Mg4Pt5Al (P4/mmm, tetragonal), Zn_{Al} defect, 1 out of 4
functional: PBEsol
substitution energy: 0.9 eV

(1 0 0) BaSr2RhO5 surface (Immm, orthorhombic), 7.6 Å thick film
functional: SevenNet-0 (machine-learned potential)
surface energy: 0.7 J/m2